CdZrN₂ (I4₁/amd)
functional: WC
electron effective mass: 0.22 m_e

SnBe₃S₃Se (Pmm2)
functional: r2SCAN
remark: doubtful
electron effective mass: 0.63 m_e

Ta3NbO10 (Cm)
functional: HSE06
remark: doubtful
electron effective mass: 0.45 m_e

C₂N₂Te₄ (P2₁/c)
functional: optB86b-vdW
electron effective mass: 0.99 m_e

C₄H₄N₈O₂ (P2₁/c), -2.4% strain applied along the [001] axis
functional: rVV10
electron effective mass: 4.17 m_e

rock-salt barium oxide, shear strain of +3% between the [001] and [110] directions
functional: GLLB-SC
remark: doubtful
electron effective mass: 0.52 m_e
measured: unstrained BaO (phase not stated): electron mass 0.59 m_e (600 K, Hall mobility)

beryllium diphosphide (BeP₂) (P2₁/c), under 10 GPa
functional: PBEsol
remark: doubtful
electron effective mass: 0.40 m_e

Mg₂In₂Se₃Te₂ (P3̄m1), with the lattice vectors of Mg₂In₂S₃Te₂
functional: BEEF-vdW
electron effective mass: 0.28 m_e

CdHgZn₂Te₄ (Pm)
functional: r2SCAN
electron effective mass: 0.08 m_e

Sc2InAlN4 (P4mm)
functional: PBEsol
remark: doubtful: the gap is so narrow that the bands may be inverted
electron effective mass: 0.25 m_e

barium zirconate (BaZrO₃) (I4/mcm)
functional: AM05
electron effective mass: 0.52 m_e

K₅AgO₂Te (P4/mmm)
functional: HISS
electron effective mass: 1.09 m_e

Cs₄RbCuSb₂ (R3̄m), +1% strain applied along the [11̄00] axis
functional: GLLB-SC
electron effective mass: 0.26 m_e

4H-germanium carbide, -1.5% strain applied along the [0001] axis
functional: r²SCAN+D3(BJ)-ATM
remark: doubtful: the result may have an error that comes from the set-up or the analysis
electron effective mass: 0.38 m_e

In4AlP2Sb3 (C2), +1.8% shear strain between [001] and [010]
functional: r2SCAN
electron effective mass: 0.05 m_e

CsBiCl6 (R-3m)
functional: r2SCAN
electron effective mass: 0.60 m_e

C₉H₇P₃ (P1̄)
functional: HSE06+D3(BJ)
electron effective mass: 1.31 m_e

C₆H₂₂Br₄N₂Sn (P1̄)
functional: LDA
electron effective mass: 0.90 m_e

xenon (Xe) (P6₃/mmc), under 6 GPa
functional: HSE06+D3
electron effective mass: 0.46 m_e

SrZnGeSe₄ (Ama2)
functional: PBEsol
electron effective mass: 0.40 m_e

1T-platinum disulfide (P3̄m1), shear strain of +4.5% between the [112̄0] and [0001] directions
functional: optB88-vdW
remark: doubtful
electron effective mass: 0.27 m_e

Zn₂Si₂P₃Bi (C2)
functional: PBEsol+D3
remark: doubtful
electron effective mass: 0.23 m_e

Li₄In₂Al₂Se₃S₅ (P1), ε_biax = +1% in the (100) plane, all other strains zero
functional: PBEsol
electron effective mass: 0.31 m_e

CH₃Cl₃Sn (Pnma)
functional: rVV10
electron effective mass: 0.67 m_e